Computed values

crystal  theory  result
NiAl(110) on Ta2C(0001) (anti-CdI2 structure)  r2SCAN+rVV10  interfacial work of separation 4.43 J m⁻²; min(W_sep, 2γ_metal) 4.00 J m⁻²; contact angle (CA) 0 deg; separation between the metal and substrate slabs 2.15 angstrom
R-3 ZnPdF6(0001) on P-3m1 SnSe2(0001)  r2SCAN+rVV10  interfacial work of separation 0.320 J m⁻²; closest atomic contact across the interface 2.97 angstrom; interfacial dipole shift 1.94 eV